## an extra Be atom in hydrogenated amorphous silicon nitride (SiN:H) with 20% H, charge 0, mean over cells' lowest sites
PBEsol on r²SCAN geometries results
remark: not checked against measurements; the glass is a bond-switching model; the glass settled further in some cells; the guest binds to a flaw of the glass in some cells; this method may prefer other sites
incorporation energy with respect to bulk Be: -1.25 eV
solution energy relative to a free Be atom: -5.24 eV

## RuTi (Pm-3m), Cr on Ti's site
DFT (r2SCAN) results
remark: not checked against measurements
solution energy of Cr relative to bulk Cr and bulk Ti: 2.06 eV

## Ti_i in amorphous W₆₄B₂₀N₁₆, relaxed from the largest voids, mean over sites
DFT (r2SCAN) results
remark: not checked against measurements; a learned potential made the glass; the glass settled further at some sites
incorporation energy with respect to bulk Ti: -0.98 eV

## TiSi2 (Cmcm), Zn on Si's site, the lowest of the inequivalent sites, rich limits set by the pure elements or spontaneous vacancies, ignoring other compounds
RPBE on r²SCAN geometries results
remark: not checked against measurements
solution energy of Zn under Ti-rich conditions, relative to bulk Zn: -0.56 eV
solution energy of Zn under Si-rich conditions, relative to bulk Zn: 0.12 eV

## AuAl2 (Fm-3m), W on Al's site
PBEsol on r²SCAN geometries results
remark: not checked against measurements
solution energy of W relative to bulk W and bulk Al: 3.29 eV

## one additional La atom in an amorphous borosilicate network with four B atoms per 15 Si atoms, charge 0, mean over cells' lowest sites
HSE06 on r²SCAN geometries results
remark: not checked against measurements; the glass is a bond-switching model
solution energy relative to a free La atom: -3.36 eV

## Hf (P63/mmc), Ge on Hf's site
PBEsol on r²SCAN geometries results
remark: not checked against measurements
E_sol(Ge) vs. bulk Ge: -0.83 eV

## NbC (niobium carbide) (Fm-3m), Ti dopant on a Nb site (Ti_Nb)
PBEsol on r²SCAN geometries results
remark: not checked against measurements; the ideal crystal is unstable in this method
solution energy of Ti relative to bulk Ti and bulk Nb: -0.81 eV

## Ti_i in amorphous ZrB₂, relaxed from the largest voids, mean over sites
PBEsol on r²SCAN geometries results
remark: not checked against measurements; a learned potential made the glass
incorporation energy with respect to bulk Ti: -0.17 eV

## Ta₂N (ditantalum nitride) (P-31m), Pt dopant on a Ta site (Pt_Ta)
optB86b-vdW on r²SCAN geometries results
remark: not checked against measurements
solution energy of Pt relative to bulk Pt and bulk Ta: 2.41 eV

## Ti₂AlN (P6₃/mmc), B at a vacancy trap on the Al sublattice, B next to 6 Al and 6 Ti, including the vacancy's formation, B taken from B2H6 with release of H2, removed Al referred to the pure element
PBEsol on rescaled r²SCAN geometries results
remark: not checked against measurements
energy of solution ΔE_sol (ZPE not included): 2.28 eV
solution energy with zero-point vibrational energy (ZPVE) evaluated at the r2SCAN level: 1.88 eV

## Ni3Si (Pm-3m), Bi on Ni's site, rich limits set by the pure elements or spontaneous vacancies, ignoring other compounds
RPBE on r²SCAN geometries results
remark: not checked against measurements
solution energy of Bi under Ni-rich conditions, relative to bulk Bi: 3.89 eV
solution energy of Bi under Si-rich conditions, relative to bulk Bi: 3.32 eV

## one Sc atom dissolved in the fluorosilicate dielectric (SiOF) with 7% F, charge +2, Fermi level at mid-gap, mean over cells' lowest sites
DD-PBE0 on r²SCAN geometries results
remark: not checked against measurements; the glass is a bond-switching model
solution energy relative to a free Sc atom: -4.81 eV

## Pd₂Si (palladium silicide) (P-62m), Ru dopant on a Si site (Ru_Si), the lowest of the inequivalent sites
DFT (r2SCAN) results
remark: not checked against measurements
solution energy of Ru relative to bulk Ru and bulk Si: 3.33 eV

## NiSi (nickel monosilicide) (Pnma), O at a vacancy trap on the Si sublattice, O next to 1 Si and 3 Ni, including the vacancy's formation, O taken from H2O with release of H2, removed Si referred to the pure element
DFT (r2SCAN) results
remark: not checked against measurements
energy of solution ΔE_sol (ZPE not included): 3.08 eV
dissolution energy including zero-point vibrational energy: 2.85 eV

## Mg_i in amorphous CaMgSi₂O₆, charge 0, mean over cells' lowest sites
HSE06 on r²SCAN geometries results
remark: not checked against measurements; a learned potential made the glass
solution energy relative to a free Mg atom: -1.63 eV

## TiC (titanium carbide) (Fm-3m), F at a vacancy trap on the C sublattice, F next to 6 Ti, including the vacancy's formation, F taken from HF with release of H2, removed C referred to the pure element
r²SCAN+rVV10 on rescaled r²SCAN geometries results
remark: not checked against measurements
energy of solution ΔE_sol (ZPE not included): -1.01 eV
solution energy with zero-point vibrational energy (ZPVE) evaluated at the r2SCAN level: -1.07 eV

## IrSi (iridium monosilicide) (Pnma), Ag dopant on an Ir site (Ag_Ir)
DFT (r2SCAN) results
remark: not checked against measurements
solution energy of Ag relative to bulk Ag and bulk Ir: 1.55 eV

## ZrSi2 (Cmcm), W on Si's site, the lowest of the inequivalent sites, rich limits set by the pure elements or spontaneous vacancies, ignoring other compounds
PBEsol on r²SCAN geometries results
remark: not checked against measurements
solution energy of W under Zr-rich conditions, relative to bulk W: 1.43 eV
solution energy of W under Si-rich conditions, relative to bulk W: 2.57 eV

## MoC (molybdenum monocarbide) (P-6m2), Cd dopant on a Mo site (Cd_Mo), rich limits set by the pure elements or spontaneous vacancies, ignoring other compounds
DFT (r2SCAN) results
remark: not checked against measurements
solution energy of Cd under Mo-rich conditions, relative to bulk Cd: 5.40 eV
solution energy of Cd under C-rich conditions, relative to bulk Cd: 4.97 eV

## Ti2AlC (P63/mmc), Nb on Ti's site
RPBE on r²SCAN geometries results
remark: not checked against measurements
solution energy of Nb relative to bulk Nb and bulk Ti: 0.20 eV

## Ni₂Si (dinickel silicide) (Pnma), Os dopant on a Ni site (Os_Ni), the lowest of the inequivalent sites, rich limits set by the pure elements or spontaneous vacancies, ignoring other compounds
PBEsol on r²SCAN geometries results
remark: not checked against measurements
solution energy of Os under Ni-rich conditions, relative to bulk Os: 0.86 eV
solution energy of Os under Si-rich conditions, relative to bulk Os: -0.08 eV

## Ta_i in amorphous Ta₄₀W₃₅Si₂₅, relaxed from the largest voids, mean over sites
PBEsol on r²SCAN geometries results
remark: not checked against measurements; a learned potential made the glass; the glass settled further at some sites; an estimate, as the glass settled further at some sites
incorporation energy with respect to bulk Ta: 1.18 eV

## one W interstitial in phosphorus-doped silica glass with one P per eight Si, charge +2, Fermi level at mid-gap, mean over cells' lowest sites
DD-PBE0 on r²SCAN geometries results
remark: not checked against measurements; the glass is a bond-switching model; this method may prefer other sites
solution energy relative to a free W atom: -2.26 eV

## TiTaN₂ (I4₁/amd), H in an interstitial position (Hᵢ), most stable site, H next to 2 Ta and 2 Ti and 4 N, H taken from H2 gas
DFT (r2SCAN) results
remark: not checked against measurements; the real crystal is probably full of vacancies, unlike this ideal one
energy of solution ΔE_sol (ZPE not included): 1.93 eV
dissolution energy including zero-point vibrational energy: 2.08 eV

## TiN (titanium nitride) (Fm-3m), Rh in an interstitial position (Rhᵢ)
RPBE on r²SCAN geometries results
remark: not checked against measurements
E_sol(Rh) vs. bulk Rh: 8.82 eV

## ZrN (zirconium nitride) (Fm-3m), Os dopant on a N site (Os_N), rich limits set by the pure elements or spontaneous vacancies, ignoring other compounds
PBEsol on r²SCAN geometries results
remark: not checked against measurements
solution energy of Os under Zr-rich conditions, relative to bulk Os: 4.99 eV
solution energy of Os under N-rich conditions, relative to bulk Os: 7.97 eV

## amorphous LaAlO3, one H2 molecule, at one cell's lowest site, centred 2.38 Å from the nearest atom of the undisturbed glass, closest contact H to O 2.18 Å
r²SCAN on r²SCAN+rVV10 geometries results
remark: not checked against measurements; a learned potential made the glass; a lower site may be missing
solution energy (relative to the free gas, negative if bound): 0.17 eV

## NbAl₃ (niobium trialuminide) (I4/mmm), Cd dopant on a Nb site (Cd_Nb), rich limits set by the pure elements or spontaneous vacancies, ignoring other compounds
optB86b-vdW on r²SCAN geometries results
remark: not checked against measurements
solution energy of Cd under Nb-rich conditions, relative to bulk Cd: 3.34 eV
solution energy of Cd under Al-rich conditions, relative to bulk Cd: 1.66 eV